Relaxed structures from a DFT study of Cu on Si's site at the 30° Shockley partial in Si (Fd-3m)

They can include metastable forms and reference structures, such as a clean host or a free molecule. Learned potentials proposed many of the starting structures, and made any amorphous part.

The defect in the dipole's cell (CuSi575, net moment 1 μB), relaxed in r2SCAN:
576
Lattice="20.5541 -18.8822 0.9265 19.5229 18.8822 -0.7957 0 0 15.3992" pbc="T T T"
Si 11.99 9.035 -0.328
Si 27.57 9.819 -0.257
Si 16.499 5.893 -0.156
Si 25.387 6.666 -0.166
Si 25.364 9.016 -0.181
Si 14.228 9.823 -0.213
Si 14.249 12.196 -0.202
Si 16.551 3.536 -0.087
Si 23.234 3.527 -0.065
Si 23.176 5.88 -0.122
Si 18.726 6.669 -0.126
Si 18.705 9.026 -0.145
Si 20.93 9.806 -0.136
Si 20.937 12.163 -0.111
Si 23.157 12.948 -0.134
Si 16.495 12.962 -0.128
Si 16.547 15.323 -0.059
Si 23.191 15.304 -0.07
Si 21.024 2.74 -0.044
Si 18.793 16.106 -0.028
Si 12.38 -0.411 0.14
Si 18.92 -0.397 0.082
Si 14.552 0.39 0.067
Si 21.127 0.386 0.065
Si 25.766 -2.75 0.249
Si 12.422 -2.779 0.267
Si 10.288 -6.036 0.439
Si 10.284 -3.727 0.437
Si 30.311 -3.452 0.401
Si 30.313 -5.84 0.482
Si 8.049 -6.73 0.558
Si 5.875 -2.774 0.67
Si 32.548 -2.611 0.659
Si 5.949 -0.393 0.846
Si 3.784 0.409 0.938
Si 39.535 -0.409 1.071
Si 37.34 0.397 1.111
Si 4.062 2.763 1.162
Si 6.331 3.53 1.241
Cu 32.843 -0.41 1.323
Si 6.377 5.896 1.316
Si 33.126 3.602 1.451
Si 33.134 5.942 1.49
Si 8.626 6.652 1.513
Si 28.709 6.707 1.622
Si 28.692 9.047 1.639
Si 10.874 9.854 1.567
Si 9.185 -0.624 1.717
Si 10.95 2.695 1.677
Si 30.947 2.787 1.705
Si 13.135 5.883 1.674
Si 26.512 5.888 1.746
Si 15.353 9.04 1.724
Si 13.174 3.519 1.758
Si 26.561 3.534 1.803
Si 19.844 5.881 1.808
Si 15.365 6.675 1.752
Si 22.062 6.662 1.802
Si 22.039 9.016 1.785
Si 17.587 9.815 1.775
Si 24.255 9.797 1.752
Si 24.254 12.146 1.773
Si 17.601 12.175 1.799
Si 19.833 12.955 1.821
Si 24.494 0.387 1.947
Si 17.682 2.746 1.861
Si 24.36 2.741 1.86
Si 19.9 3.527 1.869
Si 19.88 15.313 1.891
Si 22.108 16.105 1.878
Si 15.599 -0.399 2.041
Si 22.284 -0.401 1.98
Si 28.927 -0.381 1.98
Si 11.246 0.368 2.036
Si 17.805 0.393 2.003
Si 17.961 -16.118 2.099
Si 20.187 -15.319 2.08
Si 20.181 -3.535 2.111
Si 15.726 -2.753 2.128
Si 22.4 -2.754 2.116
Si 20.238 -12.962 2.153
Si 15.821 -12.159 2.209
Si 22.468 -12.179 2.167
Si 15.822 -9.81 2.233
Si 22.486 -9.819 2.195
Si 18.038 -9.026 2.194
Si 24.719 -9.041 2.24
Si 18.016 -6.673 2.179
Si 24.71 -6.678 2.218
Si 13.571 -5.907 2.245
Si 20.234 -5.889 2.168
Si 13.528 -3.553 2.193
Si 26.911 -3.529 2.211
Si 26.943 -5.892 2.292
Si 9.169 -2.885 2.328
Si 29.14 -2.713 2.283
Si 29.2 -9.846 2.395
Si 11.389 -9.069 2.355
Si 11.376 -6.73 2.374
Si 31.442 -6.641 2.443
Si 6.943 -5.959 2.501
Si 6.96 -3.62 2.544
Si 31.037 0.535 2.468
Si 33.673 -5.83 2.608
Si 33.698 -3.425 2.64
Si 7.254 0.365 2.694
Si 35.978 -2.738 2.783
Si 2.712 -0.408 2.856
Si 0.521 0.4 2.905
Si 36.147 -0.374 2.981
Si 33.967 0.526 3.144
Si 7.477 2.706 3.149
Si 34.195 2.845 3.372
Si 32.031 6.713 3.437
Si 9.748 3.435 3.533
Si 9.753 5.828 3.472
Si 11.99 9.04 3.519
Si 29.81 3.692 3.566
Si 29.796 6.006 3.555
Si 11.988 6.656 3.57
Si 14.221 9.846 3.623
Si 27.585 9.805 3.59
Si 14.232 12.229 3.629
Si 14.319 2.738 3.725
Si 27.666 2.76 3.731
Si 16.494 5.888 3.692
Si 23.187 5.88 3.725
Si 18.721 6.668 3.723
Si 25.398 6.669 3.678
Si 18.705 9.026 3.702
Si 25.371 9.02 3.666
Si 20.93 9.807 3.711
Si 20.943 12.165 3.734
Si 23.166 12.949 3.713
Si 16.482 12.976 3.716
Si 21.032 2.741 3.802
Si 16.544 3.529 3.764
Si 23.242 3.525 3.781
Si 16.526 15.338 3.784
Si 23.213 15.308 3.774
Si 18.772 16.113 3.822
Si 18.961 -0.394 3.919
Si 25.549 -0.402 3.914
Si 14.441 0.387 3.947
Si 21.168 0.388 3.9
Si 27.735 0.394 3.855
Si 21.272 -16.115 3.996
Si 23.515 -15.321 4.02
Si 19.058 -2.749 4.026
Si 12.228 -0.429 4.046
Si 16.895 -15.293 4.051
Si 23.574 -12.962 4.095
Si 16.921 -12.943 4.118
Si 19.14 -12.163 4.088
Si 19.148 -9.808 4.116
Si 21.371 -9.029 4.117
Si 21.352 -6.673 4.102
Si 16.903 -5.891 4.106
Si 23.579 -5.896 4.128
Si 16.85 -3.539 4.052
Si 23.53 -3.54 4.063
Si 12.416 -2.775 4.123
Si 25.754 -2.749 4.1
Si 25.817 -12.187 4.158
Si 25.844 -9.819 4.179
Si 14.714 -9.03 4.169
Si 14.693 -6.681 4.158
Si 28.094 -6.656 4.245
Si 12.509 -9.837 4.252
Si 28.084 -9.036 4.293
Si 10.245 -5.917 4.295
Si 30.331 -5.828 4.338
Si 10.225 -3.556 4.3
Si 30.348 -3.437 4.274
Si 8.047 -6.73 4.408
Si 5.917 -2.794 4.51
Si 32.627 -2.685 4.619
Si 6.129 -0.432 4.632
Si 3.921 0.391 4.739
Si 39.444 -0.399 4.924
Si 30.916 0.634 4.878
Si 37.232 0.411 4.978
Si 4.081 2.754 5
Si 32.982 -0.365 5.085
Si 6.345 3.519 5.074
Si 6.385 5.888 5.157
Si 33.124 3.655 5.311
Si 30.926 2.898 5.437
Si 33.135 5.981 5.357
Si 8.63 6.647 5.358
Si 10.873 9.848 5.419
Si 10.923 2.681 5.542
Si 13.126 5.873 5.525
Si 28.703 6.713 5.517
Si 28.691 9.051 5.511
Si 13.159 3.504 5.612
Si 26.505 5.895 5.603
Si 15.358 6.673 5.595
Si 22.065 6.662 5.647
Si 15.348 9.042 5.56
Si 22.039 9.015 5.632
Si 17.585 9.814 5.618
Si 24.255 9.794 5.6
Si 24.25 12.143 5.626
Si 17.601 12.175 5.636
Si 17.687 2.747 5.706
Si 24.351 2.743 5.717
Si 19.904 3.528 5.714
Si 26.55 3.542 5.652
Si 19.847 5.882 5.654
Si 19.834 12.956 5.662
Si 19.886 15.314 5.726
Si 22.116 16.107 5.714
Si 15.634 -0.399 5.845
Si 28.961 -0.36 5.75
Si 17.831 0.394 5.823
Si 24.459 0.389 5.836
Si 20.177 -15.319 5.936
Si 22.258 -0.401 5.855
Si 17.944 -16.112 5.963
Si 20.232 -12.961 6.005
Si 22.463 -12.174 6.02
Si 22.486 -9.815 6.046
Si 18.04 -9.02 6.047
Si 18.015 -6.669 6.035
Si 20.232 -5.888 6.021
Si 13.534 -3.556 6.041
Si 20.178 -3.534 5.964
Si 15.731 -2.753 5.969
Si 22.395 -2.753 5.969
Si 11.091 0.348 5.986
Si 15.828 -12.145 6.061
Si 15.825 -9.799 6.087
Si 24.719 -9.035 6.092
Si 24.714 -6.672 6.068
Si 13.576 -5.909 6.088
Si 26.948 -5.881 6.141
Si 26.918 -3.515 6.061
Si 29.153 -2.695 6.132
Si 29.201 -9.851 6.244
Si 11.389 -9.07 6.182
Si 11.379 -6.733 6.176
Si 31.444 -6.651 6.302
Si 9.144 -2.877 6.306
Si 6.937 -5.963 6.355
Si 6.943 -3.625 6.422
Si 33.686 -5.88 6.493
Si 33.722 -3.509 6.562
Si 2.757 -0.404 6.639
Si 7.093 0.392 6.644
Si 35.988 -2.756 6.658
Si 0.556 0.401 6.699
Si 36.158 -0.395 6.926
Si 9.143 -0.623 6.958
Si 7.447 2.722 7.018
Si 33.963 0.43 7.083
Si 34.162 2.791 7.199
Si 9.745 5.83 7.325
Si 32.025 6.733 7.302
Si 9.732 3.442 7.389
Si 29.845 3.567 7.428
Si 29.826 5.922 7.415
Si 11.983 6.651 7.421
Si 11.991 9.031 7.369
Si 27.57 9.819 7.441
Si 16.499 5.894 7.537
Si 25.387 6.668 7.531
Si 18.705 9.027 7.548
Si 25.364 9.017 7.518
Si 14.231 9.815 7.479
Si 14.256 12.183 7.49
Si 14.333 2.738 7.571
Si 27.66 2.769 7.579
Si 16.552 3.537 7.609
Si 23.232 3.529 7.633
Si 23.176 5.881 7.577
Si 18.726 6.67 7.57
Si 20.93 9.806 7.559
Si 20.936 12.164 7.582
Si 23.157 12.947 7.562
Si 16.499 12.954 7.566
Si 16.557 15.313 7.635
Si 23.191 15.304 7.625
Si 25.628 -0.396 7.749
Si 27.833 0.422 7.674
Si 21.023 2.741 7.654
Si 18.8 16.105 7.67
Si 21.284 -16.117 7.839
Si 12.381 -0.411 7.84
Si 18.92 -0.395 7.78
Si 14.553 0.39 7.767
Si 21.127 0.388 7.761
Si 16.861 -15.31 7.911
Si 23.525 -15.326 7.858
Si 23.579 -12.966 7.937
Si 19.132 -12.171 7.94
Si 16.841 -3.535 7.904
Si 23.532 -3.536 7.911
Si 19.05 -2.748 7.877
Si 25.758 -2.747 7.949
Si 16.91 -12.954 7.973
Si 25.822 -12.195 8.002
Si 19.146 -9.814 7.966
Si 25.844 -9.825 8.026
Si 14.708 -9.029 8.023
Si 21.37 -9.031 7.969
Si 14.683 -6.68 8.012
Si 21.354 -6.674 7.951
Si 16.894 -5.888 7.958
Si 23.58 -5.894 7.977
Si 12.423 -2.779 7.966
Si 12.492 -9.808 8.111
Si 28.082 -9.042 8.141
Si 28.087 -6.661 8.095
Si 10.29 -6.039 8.141
Si 10.284 -3.729 8.138
Si 30.327 -3.445 8.135
Si 30.322 -5.836 8.192
Si 8.049 -6.731 8.257
Si 5.875 -2.777 8.366
Si 32.598 -2.711 8.499
Si 5.946 -0.394 8.536
Si 3.78 0.408 8.624
Si 39.556 -0.41 8.758
Si 37.371 0.399 8.806
Si 4.06 2.761 8.859
Si 6.329 3.527 8.939
Si 32.825 -0.38 9
Si 6.375 5.892 9.015
Si 33.119 3.608 9.167
Si 33.135 5.947 9.2
Si 8.625 6.646 9.212
Si 28.699 6.723 9.335
Si 28.688 9.059 9.346
Si 10.874 9.839 9.267
Si 9.182 -0.625 9.414
Si 10.95 2.694 9.376
Si 30.911 2.872 9.384
Si 13.136 5.88 9.372
Si 15.367 6.669 9.448
Si 15.357 9.03 9.418
Si 13.174 3.517 9.457
Si 26.549 3.545 9.506
Si 19.844 5.883 9.507
Si 26.505 5.897 9.45
Si 22.063 6.663 9.502
Si 22.038 9.017 9.484
Si 17.59 9.807 9.471
Si 24.255 9.797 9.452
Si 24.252 12.147 9.472
Si 17.608 12.166 9.493
Si 19.837 12.95 9.518
Si 17.682 2.748 9.56
Si 24.352 2.745 9.562
Si 19.901 3.528 9.569
Si 19.888 15.307 9.587
Si 22.113 16.104 9.575
Si 15.601 -0.397 9.741
Si 22.273 -0.4 9.684
Si 28.836 -0.377 9.667
Si 11.243 0.367 9.735
Si 17.808 0.395 9.704
Si 24.476 0.391 9.654
Si 17.966 -16.116 9.801
Si 20.189 -15.319 9.78
Si 20.177 -3.535 9.811
Si 15.727 -2.752 9.828
Si 22.394 -2.753 9.815
Si 20.239 -12.962 9.853
Si 15.822 -12.156 9.915
Si 22.469 -12.179 9.867
Si 15.822 -9.808 9.936
Si 22.486 -9.82 9.895
Si 18.037 -9.025 9.895
Si 24.718 -9.041 9.94
Si 18.015 -6.673 9.88
Si 24.707 -6.679 9.917
Si 13.571 -5.905 9.947
Si 20.232 -5.889 9.868
Si 13.528 -3.551 9.894
Si 26.9 -3.529 9.913
Si 26.938 -5.892 9.992
Si 9.168 -2.885 10.027
Si 29.124 -2.708 9.992
Si 30.901 0.609 9.987
Si 29.199 -9.854 10.094
Si 11.389 -9.065 10.067
Si 11.376 -6.727 10.08
Si 31.449 -6.661 10.147
Si 6.942 -5.961 10.201
Si 6.959 -3.621 10.243
Si 33.699 -5.908 10.333
Si 33.746 -3.545 10.397
Si 7.247 0.364 10.39
Si 36.015 -2.779 10.495
Si 2.727 -0.41 10.549
Si 0.542 0.397 10.597
Si 36.297 -0.426 10.717
Si 34.133 0.368 10.845
Si 7.474 2.704 10.847
Si 34.203 2.748 11.035
Si 9.746 3.431 11.232
Si 9.751 5.823 11.171
Si 32.035 6.699 11.153
Si 11.991 9.028 11.22
Si 29.8 3.707 11.277
Si 29.792 6.016 11.265
Si 11.987 6.648 11.27
Si 14.231 9.809 11.331
Si 27.583 9.807 11.299
Si 14.255 12.174 11.343
Si 14.319 2.738 11.425
Si 27.658 2.766 11.431
Si 16.494 5.888 11.394
Si 23.184 5.882 11.428
Si 18.722 6.667 11.424
Si 25.396 6.672 11.383
Si 18.705 9.025 11.403
Si 25.368 9.022 11.369
Si 20.93 9.807 11.412
Si 20.943 12.164 11.435
Si 16.497 12.946 11.42
Si 23.167 12.949 11.413
Si 21.031 2.743 11.505
Si 16.545 3.53 11.464
Si 23.241 3.527 11.486
Si 16.551 15.302 11.493
Si 23.213 15.307 11.475
Si 18.79 16.101 11.525
Si 18.961 -0.393 11.623
Si 25.533 -0.4 11.623
Si 14.44 0.388 11.647
Si 21.168 0.39 11.608
Si 27.707 0.4 11.564
Si 21.275 -16.118 11.696
Si 23.516 -15.323 11.72
Si 19.057 -2.748 11.727
Si 12.226 -0.427 11.746
Si 16.883 -15.32 11.753
Si 16.917 -12.963 11.819
Si 23.574 -12.964 11.794
Si 19.135 -12.174 11.788
Si 19.144 -9.817 11.816
Si 21.367 -9.035 11.817
Si 21.348 -6.678 11.801
Si 16.903 -5.892 11.807
Si 23.574 -5.899 11.827
Si 16.849 -3.539 11.753
Si 23.521 -3.543 11.761
Si 12.415 -2.774 11.823
Si 25.739 -2.749 11.798
Si 25.817 -12.19 11.857
Si 25.842 -9.823 11.878
Si 14.713 -9.032 11.872
Si 14.693 -6.682 11.86
Si 28.089 -6.664 11.941
Si 12.512 -9.846 11.961
Si 28.082 -9.043 11.991
Si 10.243 -5.913 11.998
Si 30.327 -5.845 12.033
Si 10.223 -3.552 12.001
Si 30.342 -3.458 11.97
Si 8.045 -6.728 12.113
Si 5.917 -2.795 12.211
Si 32.63 -2.743 12.311
Si 6.129 -0.432 12.334
Si 3.921 0.389 12.442
Si 30.966 0.588 12.446
Si 39.514 -0.414 12.637
Si 37.33 0.391 12.684
Si 4.081 2.753 12.7
Si 33.023 -0.431 12.754
Si 6.344 3.517 12.774
Si 6.384 5.886 12.856
Si 33.15 3.563 13.004
Si 30.94 2.841 13.105
Si 33.148 5.915 13.053
Si 8.63 6.644 13.057
Si 10.872 9.839 13.117
Si 10.922 2.681 13.242
Si 13.126 5.872 13.228
Si 28.707 6.704 13.232
Si 28.692 9.046 13.218
Si 13.158 3.503 13.313
Si 26.506 5.893 13.306
Si 15.36 6.666 13.303
Si 22.063 6.663 13.349
Si 15.352 9.032 13.274
Si 22.037 9.016 13.334
Si 17.588 9.808 13.325
Si 24.253 9.795 13.303
Si 24.249 12.144 13.328
Si 17.607 12.168 13.348
Si 29.002 -0.365 13.411
Si 17.686 2.748 13.408
Si 24.356 2.742 13.421
Si 19.903 3.528 13.417
Si 26.555 3.541 13.359
Si 19.846 5.883 13.356
Si 19.838 12.951 13.368
Si 19.891 15.309 13.434
Si 22.12 16.106 13.418
Si 15.633 -0.399 13.546
Si 17.83 0.395 13.525
Si 20.18 -15.321 13.637
Si 22.264 -0.401 13.564
Si 24.467 0.389 13.552
Si 17.953 -16.125 13.66
Si 20.234 -12.964 13.705
Si 22.463 -12.176 13.719
Si 22.484 -9.817 13.745
Si 18.037 -9.029 13.746
Si 18.013 -6.675 13.734
Si 20.231 -5.891 13.721
Si 13.533 -3.556 13.741
Si 20.176 -3.536 13.664
Si 15.731 -2.753 13.669
Si 22.394 -2.755 13.67
Si 11.09 0.349 13.686
Si 15.825 -12.165 13.76
Si 15.822 -9.814 13.786
Si 24.718 -9.038 13.791
Si 24.711 -6.675 13.765
Si 13.575 -5.909 13.788
Si 26.944 -5.885 13.836
Si 26.907 -3.519 13.75
Si 29.139 -2.703 13.813
Si 29.199 -9.856 13.942
Si 11.388 -9.07 13.883
Si 11.378 -6.733 13.876
Si 31.441 -6.661 13.998
Si 9.142 -2.874 14.007
Si 6.935 -5.96 14.058
Si 6.942 -3.623 14.124
Si 33.691 -5.913 14.182
Si 33.722 -3.552 14.252
Si 35.996 -2.781 14.344
Si 7.09 0.393 14.348
Si 2.77 -0.406 14.355
Si 0.573 0.396 14.421
Si 36.208 -0.421 14.584
Si 9.141 -0.621 14.66
Si 7.447 2.724 14.719
Si 33.994 0.259 14.815
Si 34.154 2.674 14.917
Si 9.745 5.832 15.026
Si 32.033 6.71 14.984
Si 9.732 3.443 15.089
Si 29.884 3.502 15.131
Si 29.845 5.875 15.112
Si 11.983 6.654 15.122
Si 14.332 2.738 15.271
Si 27.68 2.754 15.277
Si 27.906 0.412 15.374
Si 21.286 -16.118 15.54
Si 25.674 -0.397 15.452
Si 16.841 -15.347 15.607
Si 23.527 -15.326 15.56
Si 23.579 -12.967 15.638
Si 19.125 -12.185 15.639
Si 16.841 -3.537 15.604
Si 23.536 -3.535 15.61
Si 19.05 -2.75 15.578
Si 16.901 -12.981 15.671
Si 25.822 -12.197 15.702
Si 19.142 -9.824 15.666
Si 25.842 -9.827 15.725
Si 14.707 -9.035 15.719
Si 21.367 -9.036 15.668
Si 14.682 -6.684 15.71
Si 21.354 -6.676 15.651
Si 16.893 -5.891 15.657
Si 23.582 -5.895 15.676
Si 12.495 -9.824 15.801
Si 28.08 -9.046 15.839
Si 28.081 -6.666 15.79
